Calculations on the etch step (*O)SiF3 + HCl(g) + H2O(g) → *OH + H2O(g) + SiClF3(g) (HCl breaking the last Si-O back bond, with H2O as the proton's relay; once the site has reacted with 1 HF) on hydroxylated α-quartz SiO2(0001) (9.7 geminal silanols/nm²) (1.44 nm² slab model) with transition-state theory on RPBE//r2SCAN+rVV10 (remark: r2SCAN+rVV10 missed its lab check on barriers; a proton is already shared or passed in the adsorbed state) yield a log10 of the rate constant in s⁻¹ for reaction from the adsorbed state at 25 °C of -21.8 and a log10 of the rate constant in s⁻¹ for reaction from the adsorbed state at 250 °C of -7.4.